Calculations on Lu4S4TeSe (C2/m) with DFT (r2SCAN) yield a mean distance from Se to its 4 nearest neighbours of 2.859 Å and a mean distance from Te to its 4 nearest neighbours of 2.945 Å. With hybrid DFT (HSE06), we obtain for CdZn2Se3 (Cc) a mean distance from Se to its 4 nearest neighbours of 2.533 Å.